Computed values

Compound, Symmetry, Functional, net magnetization [μ_B/atom]
Cs2CrCl4, I41md, DFT-PBE, 0.57